Simulation summary

Crystal  Case  Functional  Remark  Bond distance R(Al–O) [Å]  Bond distance R(Al–C) [Å]  Shortest Al–O bond length to the surface [Å]  Distance from Al to the farthest surface O atom bonded to it [Å]  Height h above the top non-H atom of the adsorbate-free slab [Å]
hydroxylated (-111) surface of monoclinic HfO<sub>2</sub> (2.3 terminal OH/nm², 2.3 bridging OH/nm², 2.3 H<sub>2</sub>O/nm²)  Al atom (in C4H10AlO; bonded to O and C, and to 2 O of the surface) of the adsorbed product of the step O-H* + AlMe2(OiPr) → O-AlMe(OiPr)* + CH4, areal coverage of 0.76 per square nanometer  r²SCAN+rVV10  the product may have lower forms  1.80  1.96  1.79  1.82  0.7